According to HSE06 hybrid DFT, BaSi2O4(OH)2·2H2O (P2_1/c, No. 14) has a computed E_gap of 7.02 eV.
According to r2SCAN meta-GGA, CaPt3O4 (Pm-3n, No. 223) has a mean atomic volume of 12.2 Å3/atom.
At the r2SCAN+rVV10 level, LiScIn2F6 (Fm-3m, No. 225) shows a mean atomic volume of 14.1 Å3/atom.
According to HSE06+D3, MgSbO2Cl (P2_1/m, No. 11) has a ΔH_f of -1.91 eV per atom.
At the HSE06 hybrid DFT level, SrICl (Pnma, No. 62) shows a computed minimum direct band gap of 4.79 eV and a computed band-gap energy (incl. SOC) of 4.57 eV.
At the DFT (PBEsol) level, Na3HgTl (R3m) shows a room-temperature resistivity of 34.9 μΩ-cm.
At the r2SCAN+rVV10 level, K3BP2 (C2/c, No. 15) shows a net spin moment of 0.00 μ_B/atom.
According to r2SCAN+rVV10, La2O2Te (lanthanum oxytelluride) (I4/mmm, No. 139) (temperature: 300) has a fractional four-phonon contribution to the inverse lifetime of heat-carrying phonons at 300 K from Boltzmann transport theory at the r2SCAN level of 12 % and a Λ_50 at 300 K (phonon BTE, r2SCAN) of 32.2 nm.
At the DFT (PBE) level, W4Tc (I4/m, No. 87) shows a net spin moment of 0.00 μ_B/atom.
According to HSE06 hybrid DFT, TiIrBi (F-43m, No. 216) has a computed E_gap of 1.39 eV.
At the r2SCAN meta-GGA level, WFeP2 (P6_3/mmc, No. 194) (spin polarization neglected) shows a mean atomic volume of 13.1 Å3/atom.
At the r2SCAN meta-GGA level, Ca2FeH6 (Fm-3m) shows a calculated density of 2.77 g cm⁻³, an energy relative to the most stable decomposition products of -157 meV/atom and an atomization energy per atom of 3.14 eV per atom.
According to G0W0@r2SCAN (with r2SCAN's spin-orbit coupling added), ZnGa2Se4 (zinc gallium selenide) (Pmm2, No. 25) has a computed min. direct gap (G0W0, incl. SOC) of 1.67 eV and a computed energy of the minimum direct gap above E_g in G₀W₀ with SO coupling of 0.02 eV.
According to r2SCAN, for the best-conducting or the mean polarisation, Ra5Ba (Cmmm, No. 65) (wavelength: 633, thickness: 10) has a lowest plasmon resonance energy (max-conductivity or avg. polarization) of 6.22 eV.
According to r2SCAN meta-GGA, CuCoO2 delafossite (temperature: 300, grain: 20) has a fractional four-phonon contribution to the inverse lifetime of heat-carrying phonons at 300 K from Boltzmann transport theory at the r2SCAN level of 12 % and a Λ_50 at 300 K (phonon BTE, r2SCAN) of 138.7 nm.
According to PBEsol against the same mixture, Sc2ZrIn (P4/mmm, No. 123) (compare: mixture) has an energy above the competing phase assemblage at the GGA-PBEsol level of 32 meV/atom.
At the GW (G0W0@r2SCAN) level, BaSnS3 (Pnma) (start: r²SCAN) shows a computed E_gap of 1.97 eV.
According to r2SCAN+rVV10, calibrated, K3SbBr6 (R-3, No. 148) has an isomer shift δ(¹²¹Sb) of -9.92 mm/s.
At the r2SCAN, averaged at 300 K level, GaSbO4 (gallium antimonate) (I4_1md, No. 109) shows an average effective mass of holes of 1.57 m_0.
At the r2SCAN+rVV10 level, MgIn2Te4 (magnesium indium telluride) (I-42m, No. 121) shows a net spin moment of 0.00 μ_B/atom.
At the HSE06 hybrid DFT level, NaAlF4 (Pnc2) shows a computed minimum direct band gap of 9.29 eV.
According to LDA against the same mixture, CaY5As4 (P-3m1) (compare: mixture) has an energy above the competing phase assemblage in the local-density approximation of 49 meV/atom.
According to r2SCAN+rVV10, double perovskite Cs2BiCuCl6 (Fm-3m, No. 225) has a mean atomic volume of 28.2 Å3/atom.
At the r2SCAN+rVV10 level, Li2Ti3S6 (R-3, No. 148) shows a plasma energy (minimum over polarisation directions) of 1.24 eV, a solar absorptance α_s (flat surface) of 66 %, a −ε′/ε″ (633 nm) of 0.00 and a reflectivity at 633 nm of 36 %.
At the DFT (PBEsol) level, C15 HfZn2 (Fd-3m, No. 227) shows a maximum magnetic moment on an individual atom of 0.34 μB, a spontaneous magnetization of 0.15 T, an absolute spin polarisation at the Fermi level of 36 % and an E(lowest non-FM order) − E(FM) of 9 meV per magnetic atom.
At the r2SCAN meta-GGA level, alpha-zinc metaphosphate shows a calculated density of 3.63 g cm⁻³, an energy relative to the most stable decomposition products of -35 meV/atom and an atomization energy per atom of 5.03 eV per atom. In experiments on ZnP2O6 (amorphous), the density is 2.88 g/cm³ (melt-quenched glass).
At the DFT (PBEsol) level, Nb2In7C (R-3m, No. 166) shows a calculated density of 7.83 g cm⁻³ and a DOS at E_F of 0.40 per eV per atom.
At the r2SCAN meta-GGA level, Zr2Si3Te (Cmcm, No. 63) shows a room-temperature resistivity of 33.7 μΩ-cm.
At the r2SCAN meta-GGA level, Ga3Al (Pm-3m, No. 221) shows a computed E_gap of 0.00 eV.
According to r2SCAN meta-GGA, BaReN3 (R3m, No. 160) has a mean atomic volume of 14.2 Å3/atom.
At the r2SCAN+rVV10 level, HfTiIr2As2 (R3m, No. 160) shows a mean atomic volume of 17.9 Å3/atom.
According to r2SCAN+rVV10, for the best-conducting or the mean polarisation, beta-copper monoselenide has a lowest plasmon resonance energy (max-conductivity or avg. polarization) of 1.79 eV.